At the r2SCAN+rVV10 level, a 5-layer stack of WS2 in AbA CaC AbA BcB CbC stacking (anion positions in capital letters, lowest atomic plane first) (remark: not checked against measurements) shows a conduction band minimum relative to the vacuum above (at 0.53 of the way from Γ to K) of -4.124 eV, a share of the conduction band minimum on layer 1 from the bottom of 13 %, a share of the conduction band minimum on layer 2 from the bottom of 40 %, a share of the conduction band minimum on layer 3 from the bottom of 30 %, a share of the conduction band minimum on layer 4 from the bottom of 14 % and a share of the conduction band minimum on layer 5 from the bottom of 4 %. At the ωB97M-V//ωB97X-D3(BJ) level, the gas-phase electron-impact dissociative ionization e + Mo(CO)2 → Mo(CO)⁺ + CO + 2e (remark: not checked against measurements; a ground state's spin is unsure) shows a thermochemical threshold energy at 0 K of 7.72 eV. According to r2SCAN+rVV10, the reaction Ru(tmm)(CO)3 → C7H5O3Ru* + H* (by C-H scission; Ru(tmm)(CO)3 = tricarbonyl(trimethylenemethane)ruthenium) at a full inhibitor layer of pyridine (bound by pyridine → pyridine*; 2.5 per nm²) on bare Ru(0001) surface (supercell area of 1.57 nm²) (remark: not checked against measurements; an unconfirmed saddle; the inhibitors move aside, over an unknown barrier) has a transition-state energy (relative to the separated reactants) of 0.63 eV, an activation barrier (from the adsorbed state) of 1.30 eV and a shift of the transition-state energy by the inhibitor (inhibited less uninhibited surface, each at its best site) of 4.26 eV. According to r²SCAN, Pt incorporated on the Si sublattice (Pt_Si) in tetragonal tungsten silicide (WSi2) (I4/mmm) (remark: not checked against measurements) has a formation energy relative to that of Pt's most stable site (extreme W-rich limit, where a native defect costs no energy) of 0.00 eV, a formation energy relative to that of Pt's most stable site (extreme Si-rich limit, where a native defect costs no energy) of 4.25 eV and a formation energy relative to that of Pt's most stable site (chemical potentials midway between their two extremes) of 0.12 eV. According to r2SCAN+rVV10//rev-vdW-DF2, CH3NC(CH3)O adsorbed on the Ir (111) facet (remark: the same calculation in rev-vdW-DF2 missed its lab check) has a formation energy (against CH4(g), NH3(g), H2O(g) and H2(g)) of 2.13 eV. At the GGA-PBEsol level, the band of the skeletal bend at Hf bonded to F and six O (mixed with the skeletal bend at W bonded to five F and two O; Hf-O stretch of OH bonded to two Hf; the 3rd highest in wavenumber of 4 such; 2 modes per cell) at the reacting site after the step O-H* + WF6 → O-WF5* + HF on hydroxylated (-111) face of monoclinic-phase HfO2 with singly coordinated OH at 2.3 nm⁻² and bridging OH at 2.3 nm⁻² (simulation cell of 1.3 nm²) (remark: not checked against measurements; the product may have lower forms; less sure, as it couples to atoms that were held; rough, from few k-points) shows an infrared intensity (per cell, summed over both in-plane directions) of 180 km/mol. At the binary-encounter-Bethe (BEB) theory on Hartree-Fock orbitals with an ωB97M-V threshold level, gaseous acnac (name: the neutral radical of the 4-methylamino-3-penten-2-onato ligand) (remark: not checked against measurements) shows a total electron-impact ionization cross section at 10 eV of 0.111 Å², a total electron-impact ionization cross section at 12 eV of 0.416 Å², a total electron-impact ionization cross section at 15 eV of 1.42 Å², a total electron-impact ionization cross section at 20 eV of 4.58 Å², a total electron-impact ionization cross section at 30 eV of 10.0 Å² and a total electron-impact ionization cross section at 50 eV of 15.0 Å². According to RPBE on r2SCAN+rVV10 geometries, a short-circuited Ta(110)/wurtzite Al0.67Sc0.33N(0001)/Ta(110) capacitor (8 cation planes thick, ordered alloy with zigzag chains of the rarer cation, bcc Ta strained to fit the film, single domain) (remark: not checked against measurements; the electrode is strained by up to 5.2%; an interface reacted) has an out-of-plane electric field in the film (negative if it opposes the polarization) of 0.5 MV/cm. At the rev-vdW-DF2 level, the reaction SiH2I(a) → SiHI(a) + H(a) on IrSi(011), Si termination, b < a < c axis convention shows a Si-H distance in the transition state (breaking bond) of 2.38 Å, a magnitude of the transition state's imaginary frequency (rigid slab) of 401 cm-1, a net Bader charge on the adsorbate in the transition state of 0.67 e and a zero-point correction to the forward barrier of -0.05 eV. At the transition-state theory with Eckart tunneling on ωB97M-V//ωB97X-D3(BJ) (ωB97X-V for some structures) level, the gas-phase reaction MoO2Br2 + Si(CH3)(OSiH3)3 → MoO2(CH3)Br + SiBr(OSiH3)3 (second reactant: a molecular model of a methyl; surface modeled: a low-k organosilicate) (remark: not checked against measurements; another of the model's groups binds in the highest saddle, which may lie too low) shows a log10 of the reaction probability per collision (100 °C, high-pressure limit) of -31.4, a log10 of the reaction probability per collision (200 °C, high-pressure limit) of -26.3, a log10 of the reaction probability per collision (300 °C, high-pressure limit) of -23.0 and a log10 of the reaction probability per collision (400 °C, high-pressure limit) of -20.6. At the PBE0-D3(BJ)//ωB97X-D3(BJ) level, electron-impact ion-pair formation from gas-phase Ta(NH2)3 yielding Ta(NH2)2⁺ and NH2⁻ (remark: not checked against measurements; a ground state's spin is unsure) shows a thermochemical threshold energy at 0 K of 9.91 eV. According to harmonic transition-state theory on RPBE//rev-vdW-DF2, Br loss from SiH3Br* to give SiH3* and Br* on the Si-terminated (210) facet of TiSi (axis convention b < c < a) (remark: it probably has a faster way to split) has a log10 of the forward rate constant in s⁻¹ (200 °C) of 12.2, a log10 of the forward rate constant in s⁻¹ (300 °C) of 12.3, a log10 of the forward rate constant in s⁻¹ (400 °C) of 12.3, a log10 of the backward rate constant in s⁻¹ (300 °C, per site at unit coverages) of 9.9 and a log10 of the reaction probability per collision from the gas (300 °C) of -0.1.